First-principles data

Calculations on the (100) surface of CdHg2Se2Te (Cmc21) (13.2 Å film) with r2SCAN yield a surface energy of 0.15 J/m2.
With MACE-MPA-0 (machine-learned potential), we obtain for the (100) face of alpha-Na2UO4 (film 14.2 angstroms in thickness) a surface energy of 0.56 J/m2.
With HSE06, we obtain for the (010) face of Hf2TaMoSi2 (Pmc21, No. 26) (film 16.5 angstroms in thickness) (remark: doubtful: it includes the strain energy of another functional's geometry) a surface energy of 2.82 J/m2.
Calculations on the (11-20) surface of NaGeBiTe3 (P3m1) (10.8 Å film) with PBEsol yield a surface energy of 0.41 J/m2.